Within r2SCAN, a (110) slab of cubic RuRhZnSn (space group #216) (thickness t = 6.5 Å) is found to have a specific surface energy of 1.68 J/m².

A (110) slab of tetragonal Ti₃Zn₂Ga (space group #123) (thickness t = 7.9 Å) was studied in r2SCAN+D3(BJ)+SOC, where its DOS within ~0.2 eV of E_F equals 1.145 states/eV per atom.

Within r2SCAN, an aluminum substitutional on gallium (AlGa) in tetragonal Ag₂GaGeTe₄ (space group #82) (1 of 4 replaced) is found to have a DOS within ~0.4 eV of E_F of 0.312 states/eV per atom.

A (010) slab of monoclinic HfNbTi₂C₄ (space group #8) (thickness t = 7.8 Å) was studied in rev-vdW-DF2, where its DOS within ~0.2 eV of E_F equals 0.320 states/eV per atom.

orthorhombic Sr₂HgAsSb (space group #36) was studied in HSEsol, where its calculated energy band gap equals 0.38 eV.

Within PBEsol, a (100) slab of monoclinic TiVN (space group #14) (thickness t = 10.0 Å) is found to have an electron work function of 3.18 eV.

Within r2SCAN+D3(BJ), a free-standing 2D crystal of monoclinic Ga₃SeS₂ (space group #8) (1-layer) (remark: doubtful) is found to have an ionization potential (IP) of 6.18 eV.

Within MS-B86bl, a neutral Pd vacancy in Pd3In (space group P63/mmc) (24-atom cell) is found to have a DOS within ~0.4 eV of E_F of 0.757 states/eV per atom.

A (11-20) slab of hexagonal Mn₃N (space group #187) (thickness t = 5.1 Å) was studied in PBEsol (remark: doubtful), where its electron work function equals 4.11 eV.

rhombohedral BaRh₂Zn (space group #160) was studied in rev-vdW-DF2 (remark: doubtful: it includes the strain energy of another functional's geometry), where its ΔH_f equals -0.22 eV per atom.

Within PBEsol, a (100) slab of tetragonal SrCaTi₂O₆ (space group #121) (thickness t = 5.4 Å) is found to have an ionization potential (IP) of 5.65 eV.

Within r2SCAN, a neutral V vacancy in Ti2VCN2 (space group I4mm) (30-atom cell, from the pure elements) is found to have a formation energy of 2.17 eV.